DFT results

We ran rev-vdW-DF2 on an ordered monolayer of the carboxylic acid C7H5F9O2 (R-COOH → RCOO* + ½ H2, R = 1H,1H,2H,2H-perfluorohexyl) on bare Al(111) (3.63 molecules per nm², 1 per cell) (remark: not checked against measurements) and found that its φ (uncoated substrate) is 4.25 eV.

We ran LAK with a full core hole on r2SCAN geometries on an O atom (neighbours Ga at 1.83 Å (which has 4 O), Ga at 1.85 Å (4 O), In at 2.24 Å (5 O); 2.34 Å from the defect) at an O vacancy (charge +2; the missing O was bonded to 2 Ga and 1 Zn; nearest metals Ga at 2.1 Å, Ga at 2.4 Å, Ga at 2.8 Å, Ga at 3.0 Å and Zn at 3.2 Å) in amorphous oxide with a metal composition of In:Ga:Zn = 1:4:1 (remark: such values missed their lab check; a learned potential made the glass) and found that its O K-edge absorption onset shift relative to the same atom without the defect is 0.32 eV and its O K-edge absorption centroid shift relative to the same atom without the defect is -0.30 eV.

We ran PBEsol on r2SCAN+rVV10 geometries on perovskite SrTiO3 with 2 Sr replaced by Bi and 2 Ti by Sc in a supercell of 8 formula units (one SQS realization, cell and ions fully relaxed at 0 GPa, Cc, axes apc ≤ bpc ≤ cpc) (remark: this method missed its lab check) and found that its electronic contribution to the permittivity along a is 5.91, its bb component of the electronic dielectric tensor is 5.73 and its optical dielectric constant along the c axis is 5.73.

We ran RPBE on r2SCAN geometries on a chromium-for-silicon substitution in NiSi2 in Fm-3m, No. 225 (chemical potentials bounded by the elemental phases or spontaneous vacancy formation, competing compounds not considered) (remark: not checked against measurements) and found that its dissolution energy of Cr from bulk Cr (Ni-rich) is -0.11 eV and its dissolution energy of Cr from bulk Cr (Si-rich) is 0.36 eV.